When tetragonal MnRh₅In₄ (101) (space group #123) (12.4 Å thick film) is calculated with r²SCAN, the work function is 3.85 eV.
When tetragonal WRuNi₂ (100) (space group #119) (7.4 Å thick film) is calculated with DFT-LDA, the work function is 4.61 eV.